First-principles data

SnRh<sub>4</sub>Ti<sub>4</sub>Sb<sub>3</sub> (P-43m) (compare: mixture) was studied in LDA against the same mixture relaxed again, where its LDA energy relative to the mixture of competing phases equals 23 meV per atom.